Calculated properties

## rhombohedral InAlS₃ (R3c), +1% biaxial strain parallel to (0001)
DFT-PBEsol results
theoretical minimum direct energy gap: 1.637 eV

## orthorhombic CdMg₅S₆ (Cmm2)
DFT-PBEsol results
theoretical minimum direct energy gap: 0.417 eV

## cubic TiSiO₄ (F4̄3m)
B3LYP results
theoretical minimum direct energy gap: 6.318 eV

## hexagonal InI₃O₉ (P6₃)
HSE06@PBE results
theoretical minimum direct energy gap: 4.821 eV

## orthorhombic Mg₅Cd₃S₈ (Cmm2)
DFT-PBEsol results
theoretical minimum direct energy gap: 2.231 eV

## SiGe (Pmna)
GW (G₀W₀@PBE) results
theoretical minimum direct energy gap: 1.014 eV

## Mg4CuBi2Sb3 (Pm)
revTPSS results
remark: doubtful: the gap is so narrow that the bands may be crossed or inverted
theoretical minimum direct energy gap: 0.147 eV

## In3AlN4 (P3m1)
SCAN results
theoretical minimum direct energy gap: 0.529 eV

## 3C-SiC (F-43m), +1.5% uniaxial strain along [110]
DFT-HSE06 results
theoretical minimum direct energy gap: 5.621 eV
observed: unstrained SiC (cubic, F-43m): smallest direct gap 6.0 eV (300 K)

## trigonal BaTiCO (P3m1)
DFT-HSE06 results
theoretical minimum direct energy gap: 1.926 eV

## tetragonal Pb₂SnTiO₆ (P4mm)
PBE0 results
theoretical minimum direct energy gap: 4.005 eV

## InAlN2 (P3m1), +1.5% uniaxial strain along [0001]
HSE06@PBE results
theoretical minimum direct energy gap: 1.945 eV
observed: Al0.5In0.5N (alloy, wurtzite, P63mc): optical gap 2.56 eV (film, sputtered on sapphire, degenerate n-type 10^20-10^21 cm-3, Burstein-Moss shifted)

## monoclinic Cd₆Se₅Te (Cm), +0.75% biaxial strain parallel to (010)
PBE0@PBE results
theoretical minimum direct energy gap: 1.709 eV

## monoclinic Al₄PAs₂Sb (Cm)
DFT-PBEsol results
theoretical minimum direct energy gap: 0.908 eV

## Cd3ZnTe2Se2 (Pm), -2.25% biaxial strain in the (001) plane, other dimensions held
DFT-PBEsol results
theoretical minimum direct energy gap: 0.427 eV

## GeSi2 (Imm2), +1.6% biaxial strain in the (001) plane
GW (G₀W₀@PBE) results
theoretical minimum direct energy gap: 1.508 eV

## rhombohedral MgZnSn₂O₆ (R3), +2% biaxial strain parallel to (0001)
HSE06@PBE results
theoretical minimum direct energy gap: 3.657 eV

## GeTe, sheet
WC results
theoretical minimum direct energy gap: 0.784 eV

## monoclinic GeS₂O₆ (P2₁/c), keeping the GeSe₂O₆ lattice
HSE06@PBE results
theoretical minimum direct energy gap: 4.059 eV

## HfSnS2Se2, sheet, +2% uniaxial strain in its plane, at right angles to a shortest lattice vector, other dimensions held
MS2 results
remark: doubtful: the gap is so narrow that the bands may be crossed or inverted
theoretical minimum direct energy gap: 0.772 eV

## rhombohedral Rb₄STe (R3̄m)
DFT-HSE06 results
theoretical minimum direct energy gap: 2.669 eV

## orthorhombic In₂GaAl₂Sb₅ (Imm2), sheared by +1.5% between the [010] and [100] axes
TPSS results
theoretical minimum direct energy gap: 0.245 eV

## monoclinic InGaSeTe (Cm), -1.5% biaxial strain parallel to (100)
HSE06@PBE results
theoretical minimum direct energy gap: 0.986 eV

## monoclinic Mg₂CdZn₅O₈ (Cm), +1% equibiaxial strain in (001), other strain components zero
DFT-r2SCAN results
theoretical minimum direct energy gap: 1.313 eV

## CsKI2 (R-3m), at 2 GPa
GW (G₀W₀@PBE) results
theoretical minimum direct energy gap: 6.298 eV

## monoclinic In₅ScN₆ (Cm)
DFT-PBEsol results
theoretical minimum direct energy gap: 0.432 eV

## SrAs2O6 (P-31m)
HSE06@PBE results
theoretical minimum direct energy gap: 5.603 eV

## trigonal Sn₃Ge₅ (P3m1), +1% equibiaxial strain in (0001), other strain components zero
PBEsol0 results
remark: doubtful: the step to a band edge, which was taken from another method's bands, may not hold here
theoretical minimum direct energy gap: 0.256 eV

## monoclinic SrGe₂SiS₅ (Cm)
DFT-r2SCAN results
theoretical minimum direct energy gap: 1.385 eV

## YAlO3 (I4/mcm), at 16 GPa
HSE06@PBE results
theoretical minimum direct energy gap: 5.563 eV

## AuAlO2 (R-3m)
DFT-HSE06 results
theoretical minimum direct energy gap: 2.807 eV

## orthorhombic Zr₃TiO₈ (Pmm2)
r2SCAN0 results
theoretical minimum direct energy gap: 5.460 eV